PBEsol run on MgCdZn4O6 [P3m1, no. 156], neutral O-site vacancy (site 1 of 6), 36-atom cell, from the pure elements (remark: doubtful: it includes the strain energy of another functional's geometry) finished: energy of formation = 1.42 eV
PBEsol run on InGa5P2As4 [P3m1, no. 156], neutral Ga-site vacancy (site 3 of 5), 36-atom cell, from the pure elements (remark: doubtful) finished: energy of formation = 1.57 eV
PET-OMat-S (machine-learned potential) run on MgZn2O3 [P-3m1], neutral Mg-on-Zn antisite, under +3% of biaxial strain in the (0001) plane ({111} on the underlying cubic axes), 24-atom cell, from the pure elements finished: energy of formation = -2.82 eV
r2SCAN run on TiMoSi2 [Pmn21, no. 31], neutral Mo-on-Ti antisite defect, 32-atom cell, from the pure elements (remark: doubtful: it includes the strain energy of another functional's geometry) finished: energy of formation = 1.08 eV
r2SCAN+D3(BJ)-ATM run on SrHfO3 [Pnma, no. 62], neutral O-site vacancy (site 1 of 2), 40-atom cell, from the pure elements (remark: doubtful: it includes the strain energy of another functional's geometry) finished: energy of formation = 7.23 eV
MACE-MPA-0 (machine-learned potential) run on ordered Sb2Se0.5Te2.5 [P-1, no. 2], neutral Se-on-Te antisite defect (site 1 of 3), 30-atom cell, from the pure elements finished: energy of formation = -0.07 eV
PBEsol run on YScInN3 [P3m1, no. 156], neutral Y-site vacancy, 24-atom cell, from the pure elements finished: energy of formation = 8.64 eV
PBE run on Co4NiSi10 [P-1, no. 2], neutral Ni-on-Co antisite defect (site 2 of 2), 30-atom cell, from the pure elements finished: energy of formation = 0.11 eV
PBE run on ordered In0.5Ga0.5AlO3 [R3, no. 146], neutral Ga-on-In antisite defect, 40-atom cell, from the pure elements finished: energy of formation = -0.76 eV
PBE run on MgBe4Au3 [R3, no. 146], neutral Au-site vacancy, 32-atom cell, from the pure elements (remark: doubtful: a reported test of magnetic order or of stability may not show what is said of it) finished: energy of formation = 1.22 eV
PBE run on ordered Ge0.5Si0.5O2 [I-4, no. 82], neutral Si-site vacancy, 30-atom cell, from the pure elements finished: energy of formation = 11.88 eV
r2SCAN+D4 run on ordered AlTe0.5Se0.5 [R3m, no. 160], neutral Se-on-Te antisite defect, 52-atom cell, from the pure elements (remark: doubtful: it includes the strain energy of another functional's geometry) finished: energy of formation = -0.95 eV
MACE-MPA-0 (machine-learned potential) run on Ir2Pb2O7 [Fd-3m, no. 227], neutral Ir self-interstitial, 44-atom cell, from the pure elements finished: energy of formation = 4.02 eV
LDA run on OsO2 [P42/mnm], neutral O vacancy, 24-atom cell, O-rich (remark: doubtful: it includes the strain energy of another functional's geometry) finished: energy of formation = 5.41 eV
PBEsol run on CdHgTe2 [R3m], neutral Hg vacancy (site 2 of 2), 32-atom cell, from the pure elements finished: energy of formation = 1.61 eV
r2SCAN run on Al3As2Sb [P3m1, no. 156], neutral As-on-Sb antisite defect (site 2 of 2), 36-atom cell, from the pure elements (remark: doubtful: it includes the strain energy of another functional's geometry) finished: energy of formation = -0.82 eV
LAK run on ordered Rb0.5Na0.5F [R-3m, no. 166], neutral Na self-interstitial, 28-atom cell, from the pure elements (remark: doubtful: it includes the strain energy of another functional's geometry) finished: energy of formation = 2.43 eV
PBEsol run on sudburyite (PdSb) [P63/mmc], neutral Sb-on-Pd antisite, 32-atom cell, Sb-rich finished: energy of formation = 1.22 eV
MACE-MPA-0 (machine-learned potential) run on WMoN2 [Pmm2], neutral Mo vacancy, 32-atom cell, from the pure elements finished: energy of formation = 0.06 eV
PET-MAD-S 1.6 (machine-learned potential) run on ZrNb3B8 [P6/mmm, no. 191], neutral Zr-on-Nb antisite defect, 24-atom cell, from the pure elements finished: energy of formation = -0.93 eV
MACE-MPA-0 (machine-learned potential) run on PtSeS [P3m1, no. 156], neutral Pt-site vacancy (next to 6 S), 36-atom cell, from the pure elements (remark: doubtful: it includes the strain energy of another functional's geometry) finished: energy of formation = 3.16 eV
r2SCAN run on Pt2AgZn [Pmmm, no. 47], neutral Pt-on-Zn antisite defect, under +1% of biaxial strain in the (100) plane ({100} on the underlying tetragonal axes), 32-atom cell, from the pure elements (remark: doubtful: it includes the strain energy of another functional's geometry) finished: energy of formation = 1.24 eV
MACE-MPA-0 (machine-learned potential) run on Zr2Ti2CN3 [R3m], neutral N vacancy (next to 6 Ti), 32-atom cell, from the pure elements finished: energy of formation = 2.72 eV
PBEsol run on ordered KBeAs0.5P0.5 [P-6m2, no. 187], neutral Be-site vacancy (next to 3 P), 24-atom cell, from the pure elements finished: energy of formation = 2.10 eV